DFT results

SnLa2BaO6 [R3], [0001] axis strained uniaxially by -3%
functional: RS-DDH
calculated band gap: 5.48 eV

CaTi2Ir2 [I4/mmm]
functional: r²SCAN
lattice constant a: 4.227 Å
lattice constant c: 10.85 Å
density: 8.916 g/cm³
mean distance to the nearest neighbour: 2.685 Å
shortest distance from Ti to its first shell of neighbours: 2.541 Å
longest distance from Ti to its first shell of neighbours: 2.541 Å

Fe2BaO6 [P-31m]
functional: PET-OMat-S (machine-learned potential)
remark: not the ground state
bulk modulus: 88 GPa

Sn3Ge2 [Imm2]
functional: GFN1-xTB (tight binding)
volume: 29.4 Å³/atom

Si4C3Ge [P-43m], +1% biaxial strain in the (001) plane
functional: PET-OMAD-S (machine-learned potential)
energy relative to the unstrained cell: 2.126 meV/atom
mean in-plane stress, positive in tension: 2.680 GPa

Cd3Mg2S3Te2 [R3m], [11-20] axis strained uniaxially by +0.8%
functional: PET-OMat-S+D3(BJ) (machine-learned potential)
volume: 27.8 Å³/atom

GaLa2Si2Ge [P-6m2]
functional: DFT-LDA
density of states within about 0.2 eV of the Fermi level: 0.635 states/eV per atom

Ca5SSe4 [Immm]
functional: r²SCAN
lowest optical phonon at the zone centre (negative if imaginary): 82.91 cm⁻¹
mean lattice thermal conductivity at 300 K: 10.18 W/(m K)
mean lattice thermal conductivity at 300 K with a single isotope of each element: 10.72 W/(m K)